## In2Ga3P5 (space group C2), neutral Ga vacancy (site 2 of 2), 30-atom cell
DFT-PBEsol results
computed largest eigenvalue gap in the neighborhood of the Fermi level: 1.057 eV
computed HOMO-LUMO energy gap ΔE_HL: 0.000 eV
experiment: Ga0.6In0.4P (alloy, F-43m): optical gap 1.85 eV (continuous film 3-3.5 nm thick on GaP(111), ion-implanted and annealed, light absorption edge extrapolation)

## Ta3NbO10 (space group P1), neutral O vacancy (site 8 of 10), 28-atom cell
DFT-HSE06 results
computed largest eigenvalue gap in the neighborhood of the Fermi level: 2.707 eV
computed HOMO-LUMO energy gap ΔE_HL: 1.241 eV

## brownmillerite-type Sr2In2O5, S_O (site 1 of 3), site fraction 1/20
GW (G0W0@r2SCAN) results
computed largest eigenvalue gap in the neighborhood of the Fermi level: 2.119 eV
computed HOMO-LUMO energy gap ΔE_HL: 2.119 eV

## Mg3V2O8 (space group Cmce)
AM05+U results
computed largest eigenvalue gap in the neighborhood of the Fermi level: 3.731 eV
computed HOMO-LUMO energy gap ΔE_HL: 3.731 eV
experiment: optical gap 3.85 eV (fundamental absorption boundary, optical absorption)

## InBiO4 (space group Cmmm)
B1WC results
computed largest eigenvalue gap in the neighborhood of the Fermi level: 1.132 eV
computed HOMO-LUMO energy gap ΔE_HL: 0.238 eV

## SrSeO3 (space group Pnma)
DFT-HSE06 results
computed largest eigenvalue gap in the neighborhood of the Fermi level: 5.376 eV
computed HOMO-LUMO energy gap ΔE_HL: 5.376 eV

## CdAl2SnO6 (space group P-3m1)
PBEsol0 results
computed largest eigenvalue gap in the neighborhood of the Fermi level: 0.979 eV
computed HOMO-LUMO energy gap ΔE_HL: 0.979 eV

## scheelite-type HfGeO4
DFT-HSE06 results
computed largest eigenvalue gap in the neighborhood of the Fermi level: 6.178 eV
computed HOMO-LUMO energy gap ΔE_HL: 6.178 eV

## SnWO5 (space group C2)
DFT-HSE06 results
computed largest eigenvalue gap in the neighborhood of the Fermi level: 3.810 eV
computed HOMO-LUMO energy gap ΔE_HL: 3.810 eV

## Ba3SiO5 (space group I4/mcm), Ti_Ba (8-fold site), site fraction 1/12
r2SCAN+D3(BJ)-ATM+SOC results
computed largest eigenvalue gap in the neighborhood of the Fermi level: 2.708 eV
computed HOMO-LUMO energy gap ΔE_HL: 0.766 eV

## wolframite-type InVO4 (space group P2/c)
sX-LDA results
computed largest eigenvalue gap in the neighborhood of the Fermi level: 3.069 eV
computed HOMO-LUMO energy gap ΔE_HL: 3.069 eV

## NaH2I (space group P21/m), Br_I, site fraction 1/8
HSE06+D3(BJ) results
computed largest eigenvalue gap in the neighborhood of the Fermi level: 5.473 eV
computed HOMO-LUMO energy gap ΔE_HL: 5.473 eV